{"formula": "Sr2Au2Sn", "sg": "Immm", "xc": "r²SCAN", "modulus of the gold nuclear quadrupole coupling e²Qq/h [MHz]": 493, "highest Au NQR frequency [MHz]": 247}
{"formula": "Na3AuIn2", "sg": "Fd-3m", "xc": "r²SCAN", "modulus of the gold nuclear quadrupole coupling e²Qq/h [MHz]": 245, "highest Au NQR frequency [MHz]": 122}
{"formula": "AuCuZn2", "sg": "No. 139", "xc": "r²SCAN", "modulus of the gold nuclear quadrupole coupling e²Qq/h [MHz]": 30.1, "highest Au NQR frequency [MHz]": 15.1}
{"formula": "MoOs3", "sg": "No. 194", "xc": "r²SCAN", "modulus of the osmium nuclear quadrupole coupling e²Qq/h [MHz]": 147, "highest Os NQR frequency [MHz]": 74.0}
{"formula": "C2H12Br4HgN2O", "sg": "No. 11", "xc": "r2SCAN+rVV10", "modulus of the mercury nuclear quadrupole coupling e²Qq/h [MHz]": 133, "highest Hg NQR frequency [MHz]": 72.5}
{"formula": "Ag6Au2Ga", "sg": "No. 12", "xc": "r²SCAN", "modulus of the gallium nuclear quadrupole coupling e²Qq/h [MHz]": 16.5, "highest Ga NQR frequency [MHz]": 9.50}
{"formula": "B2Ir3Tb", "sg": "No. 191", "xc": "r²SCAN", "modulus of the boron nuclear quadrupole coupling e²Qq/h [MHz]": 0.293, "highest B NQR frequency [MHz]": 0.147}
{"formula": "B2Ir2RhSc", "sg": "No. 65", "xc": "r²SCAN", "modulus of the boron nuclear quadrupole coupling e²Qq/h [MHz]": 0.082}